formula & space group & system & functional & remark & result & experimental value \\
\hline
Zr2TiZn & P42/mmc & - & DFT (PBEsol) & - & cell volume per atom 18.5 A^3/atom & - \\
hcp Rh & P63/mmc & - & DFT-LDA & - & elastic modulus C13 219.0 GPa; elastic modulus C33 539.6 GPa; elastic modulus C44 88.68 GPa; isotropic Poisson ratio (VRH) 0.326; polycrystalline longitudinal elastic wave velocity vl 6.131 km/s; transverse sound velocity vt of the polycrystalline aggregate 3.113 km/s & Rh (Fm-3m): transverse speed of sound = 3470 m/s; Rh (fcc, Fm-3m): Poisson's ratio = 0.26 (298 K, annealed), longitudinal speed of sound = 6190 m/s (293 K) \\
SrZn5 & F-43m & - & r2SCAN meta-GGA & - & crystal density 6.154 g/cc; average distance from each atom to its closest neighbor 2.853 Å; cell length a 7.648 Å; mean distance between the Zn site and its first-shell neighbors 2.905 Å & - \\
Sc2SiTe & R-3m & -1% biaxial strain in the (10-10) plane & r2SCAN meta-GGA & - & lowest optical-branch frequency at the BZ center (negative for an imaginary mode) 138.5 cm^-1 & - \\
tetrapalladium sulfide & P-42_1c & - & DFT-LDA & - & DOS near EF (about ±0.2 eV) 0.532 states/eV per atom & - \\
Ca2PtPd & Fm-3m & - & r2SCAN meta-GGA & - & cell volume per atom 21.1 A^3/atom & - \\
TaCo2Ni & P4/mmm & at the lattice parameters of TaRh2Ni & r2SCAN meta-GGA & - & magnetic moment 0.23 μB/atom & - \\
Rb2Na2MgZn3As4 & Fmm2 & at 1.5 gigapascals & DSH & - & calculated smallest direct gap 1.343 eV & - \\
MgZn7S8 & P3m1 & - & DFT (PBEsol) & - & bulk elastic modulus 75 GPa & - \\
Sr3GeO4 & Amm2 & - & SevenNet-0 (machine-learned potential) & - & ΔEf -2.39 eV atom⁻¹ & - \\
B4N3P & Pm & - & PET-OMat-S (machine-learned potential) & - & bulk elastic modulus 272 GPa & - \\
CaB2GeO6 & R-3 & - & HSE06 hybrid DFT & - & cell volume per atom 10.0 A^3/atom & - \\
SrMgS2O8 & P-3m1 & - & r2SCAN meta-GGA & without LO-TO splitting & maximum zone-center phonon frequency (no LO-TO splitting) 1207 cm^-1 & - \\
Ba2H3Cl & P-3m1 & - & LAK & - & calculated smallest direct gap 3.035 eV & - \\
MnIr3 & P4/mmm & - & DFT (PBEsol) & not the ground state & DOS near EF (about ±0.4 eV) 0.997 states/eV per atom; maximum zone-centre vibrational frequency of the computational cell 260.5 cm^-1; maximum local spin moment 2.312 μB & - \\
Ru3Cu2Ag & P3m1 & at the lattice parameters of Ru3Ir2Ag & r2SCAN meta-GGA & - & magnetic moment 0.22 μB/atom & - \\
CaPt6B2 & P6/mmm & - & MS2 & doubtful: it includes the strain energy of another functional's geometry & ΔEf -0.46 eV atom⁻¹ & - \\
Ba2Cu3AgO4 & C2/m & +1% [010] uniaxial strain & HSE06 hybrid DFT & - & calculated smallest direct gap 2.814 eV & - \\
Mg4SnSiO8 & F-43m & - & PET-OMAD-S (machine-learned potential) & without LO-TO splitting & maximum zone-center phonon frequency (no LO-TO splitting) 774 cm^-1 & - \\
InAl3P3As & P3m1 & - & DFT (PBEsol) & - & cell volume per atom 22.3 A^3/atom & - \\
CoPtAl2 & Pmc21 & - & DFT (PBEsol) & - & DOS near EF (about ±0.2 eV) 0.588 states/eV per atom; polycrystalline shear modulus in the Voigt-Reuss-Hill approximation 55.58 GPa; E_Hill 150.0 GPa; isotropic Poisson ratio (VRH) 0.349; polycrystalline longitudinal elastic wave velocity vl 5.030 km/s; transverse sound velocity vt of the polycrystalline aggregate 2.420 km/s & - \\
BaPbHgO2Br2 & Cm & - & DFT (PBEsol) & - & ε(0) 15.8 & - \\
Fr2In2I3Br & Pm & - & DFT (PBEsol) & - & one-third of the trace of the high-frequency dielectric tensor 4.296; orientationally averaged refractive index in the long-wavelength limit 2.073 & - \\
AuAs & Imma & - & OFR2 & - & cell volume per atom 20.0 A^3/atom & - \\
SnSiC3 & R-3m & - & r²SCAN+rVV10 & - & cell volume per atom 12.0 A^3/atom & - \\
CaTiPt2In & I-4m2 & - & DFT (PBEsol) & - & cell volume per atom 20.3 A^3/atom & - \\
ZnCdHg3STe4 & Cm & - & SG4 & - & ΔEf -0.21 eV atom⁻¹ & - \\
WB4 & P63/mmc & - & r2SCAN meta-GGA & - & cell length a 2.952 Å; unit cell dimension c 10.96 Å; crystal density 9.117 g/cc; average distance from each atom to its closest neighbor 1.824 Å & - \\
BaPt3Cu2 & P6/mmm & - & DFT (PBEsol) & without LO-TO splitting & maximum zone-center phonon frequency (no LO-TO splitting) 253 cm^-1 & - \\
Ca2ZnIn3 & Cm & - & DFT (PBEsol) & - & cell length a 11.11 Å; cell parameter along the b axis 4.777 Å; unit cell dimension c 7.532 Å; crystal density 5.497 g/cc; average distance from each atom to its closest neighbor 2.912 Å; β (conventional cell) 132.2 ° & - \\
Cs3RbPd2TeSe3 & P1 & - & r2SCAN meta-GGA & doubtful: the k-mesh, or the interpolation on it, may be too coarse & one-third of the trace of the high-frequency dielectric tensor 5.970 & - \\
CdHg3STe3 & R3m & - & HSE06 hybrid DFT & - & cell volume per atom 32.7 A^3/atom & - \\